Calculated properties

## ordered HgSe0.25Te0.75 [R3m, #160], +1% [0001] uniaxial strain
r2SCAN+D3(BJ) results
calculated band gap: 0.00 eV

## CdLa2P2Te [P-6m2, #187]
LDA (VWN) results
calculated band gap: 1.07 eV

## antimony selenide (Sb2Se3) [Pnma, #62], -1.5% (100) biaxial strain
PBE+D3(BJ) results
remark: doubtful: the k-points may have missed a band edge, or a crossing of bands
calculated band gap: 0.71 eV
observed: unstrained Sb2Se3 (orthorhombic, Pnma): band gap = 1.2 eV

## cubic cesium lead bromide
PBEsol+D3 results
calculated band gap: 1.23 eV